According to r2SCAN+rVV10, the polar Pca2₁ phase of HfO₂ with 6.25 cat.% Lu and compensating vacancies on 1.56% of O sites (εxx = εyy = 0% referred to the polar phase's (111) plane, this phase's own lowest-energy orientation, one SQS realization, Hf₃₀Lu₂O₆₃) has a mean Bader charge of Lu of 2.21 e, a mean Bader charge of Hf of 2.73 e and a mean Bader charge of O of -1.37 e.